DFT results

r²SCAN run on Pd1 Sc4 Zr1 (space group P4/mmm) finished: mean Bader charge on scandium atoms = 0.90 e, mean Bader charge on zirconium atoms = -1.23 e, mean Bader charge on palladium atoms = -2.14 e
r2SCAN+U+rVV10 run on Cl8 Cr1 Cs1 K2 (space group P2/m) finished: V/N = 26.1 Å³/atom
r2SCAN+rVV10 run on InTe (space group Pm-3m) finished: L* value = 67, CIE a* = 21, yellowness (b*) = -20, colour coordinate C* (CIELAB) = 29
r2SCAN+rVV10 run on C₂₄H₂₂Br₆N₄O₂Pt (space group P1̄) finished: density of states effective mass for electrons = 5.4 m_0, CB effective density of states at room temperature = 3.2e+20 cm⁻³, energy separation between the two lowest conduction bands = 0.02 eV, hole effective mass = 17 m_0, mh* (DOS) = 13 m_0, 300 K effective density of valence-band states NV = 1.1e+21 cm⁻³
r2SCAN+rVV10 run on C₁₀H₂₄Mn₂O₁₄ (space group P1̄) finished: in-plane electron effective mass = 6.4 m_0, density of states effective mass for electrons = 5.7 m_0, CB effective density of states at room temperature = 3.5e+20 cm⁻³, energy distance to the next-lowest conduction band with the same spin orientation = 0.15 eV, mh* (DOS) = 30 m_0, 300 K effective density of valence-band states NV = 4.1e+21 cm⁻³
r2SCAN+U+rVV10 run on Br6 Cs1 Sr1 Ti1 (space group P1) finished: distance to the convex hull = 62 meV/atom, volumetric mass density = 4.20 g cm⁻³
r²SCAN run on Ge1 Ni3 Zn2 (space group P3̄m1) finished: bare plasma frequency ωpl = 6.49 eV, rms electron group velocity at EF = 6.28 ×10⁵ m/s, product of resistivity and mean free path = 7.49 ×10⁻¹⁶ Ω m², minimum unscreened plasma frequency = 6.33 eV, plasma frequency along the direction where it is highest = 6.57 eV, resistivity × MFP along the best axis = 7.19 ×10⁻¹⁶ Ω m²
r²SCAN run on Ni1 Pd1 Pt1 Sc1 (space group Pmmm) (remark: metallic, and in good metals electrons carry most of the heat) finished: bulk modulus divided by modulus of rigidity = 2.21, speed of sound (longitudinal) = 4.98 km/s, S-wave velocity VS = 2.65 km/s, average speed of sound = 2.96 km/s, Debye temperature TD = 359 K, glass limit of κ_lat = 0.95 W/(m·K)
r²SCAN run on Ag12 Cu1 In3 (space group P4/mmm) finished: volume-normalised absorption cross-section of a small spherical particle in water over 400–700 nm = 23 μm²/μm³, volume-normalised absorption cross-section of a small spherical particle in water over 700–1350 nm = 1.2 μm²/μm³
r2SCAN+rVV10 shifted to the HSE06 gap run on Br3 Ge1 I1 Tl2 (space group I4mm) finished: n(E ⊥ c) at 589 nm = 2.68, nc(589 nm) = 2.75
r²SCAN run on Ir1 La1 O1 P1 (space group P4/nmm) finished: reflectance at a wavelength of 450 nm = 38 %, reflectance at a wavelength of 550 nm = 33 %, reflectance at a wavelength of 633 nm = 29 %, reflectance at a wavelength of 650 nm = 29 %
r²SCAN run on C2 Hf3 In2 V1 (space group P3m1) finished: Hf 5d contribution to N(EF) in states per eV per Hf atom = 0.33, V 3d contribution to N(EF) in states per eV per V atom = 1.18, In 5s contribution to N(EF) in states per eV per In atom = 0.023, In 5p contribution to N(EF) in states per eV per In atom = 0.13, C 2p contribution to N(EF) in states per eV per C atom = 0.044